compound	space group	theory	E_form [eV per atom]
CaZn2P2	P-3m1	r2SCAN	-0.85